{"compound": "Al3B2P5", "space_group": "No. 160", "system": "neutral B interstitial (B_{i}), 30-atom host supercell", "method": "HSE06", "remark": "doubtful", "calculated maximum gap around the Fermi energy [eV]": 0.878, "net magnetic moment of the simulation cell (spin only) [μB]": 0.500, "maximum atom-resolved spin moment [μB]": 0.027}
{"compound": "Ni5Se2Si", "system": "two-dimensional structure", "method": "LDA", "E_vac − E_F [eV]": 4.60}
{"compound": "lithium niobite (LiNbO2)", "system": "Au substituting for Nb (Au_{Nb}), on 1 of 8 sublattice sites", "method": "HSE06", "remark": "doubtful", "calculated maximum gap around the Fermi energy [eV]": 0.643}
{"compound": "SbSiTi (100)", "space_group": "No. 129", "system": "film 9.0 angstroms in thickness", "method": "SOGGA", "E_vac − E_F [eV]": 4.28}